First-principles data

Task: estimate the DFT-HSE06 result for Al5P4Sb in R3m, no. 160 (+1.5% [0001] uniaxial strain, lateral dimensions fixed).
Answer: average nearest-neighbour interatomic distance 2.411 Å, smallest first-neighbour distance of phosphorus 2.385 Å and first-shell P bond distance (max.) 2.414 Å

Task: estimate the DFT-HSE06 result for PbBiSbB2O7 in R3, no. 146 (with the lattice vectors of BaBiSbB2O7).
Answer: average nearest-neighbour interatomic distance 1.667 Å and ⟨d_NN⟩ (Pb site, 6-fold coordination) 2.700 Å

Task: estimate the DFT-r2SCAN result for Ta4FeCu3 in P4/mmm, no. 123 (with the lattice vectors of Zr4FeCu3).
Answer: average nearest-neighbour interatomic distance 2.804 Å and average first-shell bond length around the Ta site 2.929 Å

Q: What does DFT-PBEsol give for Sn5S3Se2 in Immm, no. 71 (with the lattice vectors of Pb5S3Se2)?
A: The average nearest-neighbour interatomic distance is 2.960 Å and the ⟨d_NN⟩ (Sn site, 6-fold coordination) is 2.992 Å.